HSE06 ΔSCF on r²SCAN+rVV10 geometries run on bare monoclinic HfO2(-111), O atom (bonded to C and Si, and to Hf of the surface) of intact adsorbed SiMe3(OMe), coverage 0.76 per nm² (remark: its lab check passed, but had no case like this) finished: core-level O 1s binding energy (from the vacuum level of the adsorbate-free surface, calibrated to one measured line) = 538.27 eV, core-level O 1s binding-energy shift (relative to the substrate's own line) = 2.78 eV
HSE06 ΔSCF on r²SCAN+rVV10 geometries run on α-cristobalite SiO2(101) with 4.9 single silanols per nm², surface O atom (bonded to H and Si, and to In of the adsorbate; donating an H bond to O; 0.1 Å below the adsorbate-free surface's top heavy atom) beside the adsorbed product of the step O-InMe2* + NH3 → O-InMe(NH2)* + CH4 (earlier: InMe3 binds at O-H and loses Me as CH4), coverage 0.61 per nm² (remark: its lab check passed, but had no case like this; the product may have lower forms) finished: core-level O 1s binding energy (from the vacuum level of the adsorbate-free surface, calibrated to one measured line) = 539.30 eV, core-level O 1s binding-energy shift (relative to the substrate's own line) = 1.35 eV
PBEsol ΔSCF on r²SCAN+rVV10 geometries run on bare a-Al2O3, surface O atom (bonded to 3 Al; 1.3 Å below the adsorbate-free surface's top heavy atom) beside intact adsorbed acetic acid, θ = 0.90 nm⁻² (remark: one small patch, and a learned potential made the glass; at best metastable, as a reacted form is lower) finished: core-level O 1s binding energy (from the vacuum level of the adsorbate-free surface, calibrated to one measured line) = 537.36 eV, core-level O 1s binding-energy shift (relative to the substrate's own line) = 0.47 eV